Ba<sub>3</sub>Al<sub>2</sub>O<sub>6</sub> (I4/mmm)
functional: r2SCAN
cell length a: 3.862 angstrom
c lattice constant: 21.78 angstrom
crystallographic density D<sub>x</sub>: 5.743 g/cm3
average nearest-neighbor distance ⟨d<sub>NN</sub>⟩: 2.112 angstrom
average bond length from Al to its 5 closest atoms: 1.932 angstrom